r²SCAN+rVV10 predicts that a Mg atom (in Cl3HfMgO; bonded to O, and to 4 O of the surface) of the adsorbed product of the step Mg-O-H* + HfCl4 → Mg-O-HfCl3* + HCl (earlier: MgCp2 binds at O-H and loses Cp as CpH, then H2O replaces the grafted group's Cp with OH, releasing CpH) on (101)-oriented α-cristobalite SiO2 with a single-silanol surface concentration of 4.9 × 10¹⁴ cm⁻² (coverage 0.61 per nm²) (remark: the product may have lower forms) has a Mg-O bond distance of 1.90 angstrom, a minimum Mg–O bond distance to the substrate of 1.87 angstrom, a longest Mg–O bond length to the surface of 2.30 angstrom and a vertical position with respect to the top non-H surface atom prior to adsorption of 0.3 angstrom.